Computed values

Crystal	Space group	System	Functional	Remark	Result
Al3B2P5	Imm2, #44	-	MACE-MPA-0 (machine-learned potential)	-	Hill shear modulus 44.78 GPa; Young's modulus (Voigt–Reuss–Hill average) 115.2 GPa; Poisson's ratio from the Hill-averaged bulk and shear moduli 0.287; empirically predicted hardness H_V 6.761 GPa; longitudinal sound speed in the polycrystalline material 7.687 km/s; v_t (polycrystal) 4.202 km/s
TiNbWN3	P3m1, #156	neutral antisite niobium on the tungsten sublattice, 24-atom supercell, referenced to the pure elements	GGA-PBEsol	-	ΔE_f -1.79 eV
CdHgZn2Te4	Cm	-	GGA-PBEsol	-	volume per atom 31.0 Å³ per atom
Cs3MnO3	P1	Sr substituting for Cs (5-fold site), 1 in 12	r2SCAN+rVV10	doubtful: it includes the strain energy of another functional's geometry	substitutional energy -0.66 eV
ScPt6Zn	P4/mmm, #123	mercury incorporated on the zinc sublattice, 1 of 4 replaced	v2-sregTM	-	electronic DOS in a window of about ±0.4 eV centered on the Fermi energy 0.705 states/eV per atom
ScAgSnS4	Imma, #74	chlorine incorporated on the sulfur sublattice (next to 1 Ag, 1 Sc and 2 Sn), 1 of 16 replaced	r²SCAN	-	calculated maximum gap around the Fermi energy 0.368 eV; calculated energy gap between occupied and unoccupied states 0.000 eV
Ruddlesden–Popper Sr3Ti2O7	I4/mmm	Ba substituting for Sr (12-fold site), 1 in 6	r²SCAN	-	lattice parameter along the a axis 3.930 Å; lattice constant c 20.47 Å; average bond length at the dopant site (12 nearest neighbors) 2.805 Å; volume change per atom 1.522 %
HgZn7S8	P3m1	neutral Hg-on-Zn antisite (site 4 of 7), 48-atom cell	r²SCAN	-	average displacement of first-nearest-neighbor atoms away from the defect site 0.186 Å; displacement d_max of the most displaced host atom 0.201 Å
ScFe4As2	P42/mnm	(001) surface, 9.3 Å film	HSE	-	electronic DOS in a window of about ±0.2 eV centered on the Fermi energy 0.236 states/eV per atom; spin polarization ratio near the Fermi energy -80.07 %; highest spin magnetic moment among all atomic sites 3.044 Bohr magnetons
Ba2Au4AgZn3	C222, #21	strontium incorporated on the barium sublattice, 1 of 6 replaced	r²SCAN	-	electronic DOS in a window of about ±0.4 eV centered on the Fermi energy 0.392 states/eV per atom
Pt7Cu5	P4mm	Ag substituting for Cu (site 3 of 5), 20% Ag	HSE12s	-	electronic DOS in a window of about ±0.4 eV centered on the Fermi energy 0.527 states/eV per atom
α-Ge3N4	-	manganese incorporated on the germanium sublattice (site 2 of 2), 1 of 12 replaced	r²SCAN	-	substitutional energy 0.95 eV
D022 NbAl3	-	-	PBEsol+DMFT	-	largest long-lived d-shell local moment in the paramagnetic state 0.023 Bohr magnetons; highest instantaneous on-site magnetic moment of the d electrons 1.700 Bohr magnetons
Mn3Si	Fm-3m	Fe substituting for Si, 1 in 8	mBEEF	doubtful: it includes the strain energy of another functional's geometry	substitutional energy 3.77 eV
Ga2Al2P3Sb	Pm, #6	boron incorporated on the gallium sublattice (next to 3 P and 1 Sb), 1 of 8 replaced	HSE	doubtful: it includes the strain energy of another functional's geometry	substitutional energy 1.43 eV
CoRuPt2Ni3	Imm2, #44	-	HSE	doubtful: the cell isn't fully relaxed	total magnetic moment per atom 1.09 μB/atom
TaPd3	Pmmn, #59	(100)-oriented surface, 11.3 Å thick layer	r²SCAN	-	γ_surf 1.91 J m-2
BeHgS2	R3m, #160	(11-20)-oriented surface, 5.6 Å thick layer	LDA+SOC	doubtful: it includes the strain energy of another functional's geometry	γ_surf 0.39 J m-2
VCr2	Cmcm, #63	(010)-oriented surface, 18.2 Å thick layer	PET-OMat-S (machine-learned potential)	-	γ_surf 2.98 J m-2
AgNCO	R-3, #148	cobalt incorporated on the silver sublattice, 1 of 6 replaced	HSE	-	lattice constant c 5.648 Å; average bond length at the dopant site (2 nearest neighbors) 1.988 Å; volume change per atom -4.888 %
Hf3TiN	Amm2, #38	-	GGA-PBEsol	doubtful: it relaxed to a cell whose proportions differ from the given one's by over 8%	volume per atom 17.2 Å³ per atom
CoPt2Ni3	Cm, #8	(010)-oriented surface, 3.9 Å thick layer	r²SCAN	-	total magnetic moment per atom 1.00 μB/atom
CaLa2ZrO6	P21/c, #14	(010)-oriented surface, 6.0 Å thick layer	HSE	-	electron affinity χ 1.61 eV
Cs2PdTe2	Immm, #71	(100)-oriented surface, 4.1 Å thick layer	r2SCAN+rVV10	-	γ_surf 0.52 J m-2
Sc4BBrCl4	C2/m, #12	(010)-oriented surface, 5.3 Å thick layer	GGA-PBEsol	-	electronic DOS in a window of about ±0.2 eV centered on the Fermi energy 0.688 states/eV per atom
Pt5NiGe3	Amm2, #38	(010)-oriented surface, 5.8 Å thick layer	GGA-PBEsol	-	electronic DOS in a window of about ±0.2 eV centered on the Fermi energy 0.546 states/eV per atom
Zr2CoNiGe2	Pmc21, #26	-	HSE	-	electronic DOS in a window of about ±0.4 eV centered on the Fermi energy 0.407 states/eV per atom
MgHgPbSiP4	I-4, #82	-	PET-OMAD-S+D3(BJ) (machine-learned potential)	-	bulk modulus 70 GPa
TiI2O7	Cmc21, #36	neutral iodine interstitial, 40-atom supercell	LDA	doubtful	M_tot per cell 0.000 Bohr magnetons; highest spin magnetic moment among all atomic sites 0.000 Bohr magnetons
Cd3Zn3S4Se2	C2	-	r²SCAN	-	m_h* (harmonic average over directions) 0.348 m_e
TiSnPt2Se8	P-1, #2	niobium incorporated on the platinum sublattice, 1 of 4 replaced	LDA	-	electronic DOS in a window of about ±0.4 eV centered on the Fermi energy 0.287 states/eV per atom
Sr2ZnSb2	Cmc21, #36	-	SOGGA	-	calculated bandgap 0.26 eV